Computed values

Within r²SCAN, substitutional Cl on the Si sublattice at the B20 CoSi(001)/Ru(0001) coincidence interface (one solute atom per 0.96 nm², with Ru strained 2.5% and -1.4% to fit a 5:15 surface-cell match at 11.6° rotation) (remark: not checked against measurements; an idealized interface, with no sites tried inside the Ru; r2SCAN probably overstates its magnetism; may not be fully relaxed; the host has moments that may be an artifact; the interface was relaxed in a higher electronic state; the conductor would break within itself first) is found to have a surface segregation energy of the solute from a substitutional site in bulk CoSi to the Ru fracture surface, negative when segregation is favorable of -5.34 eV.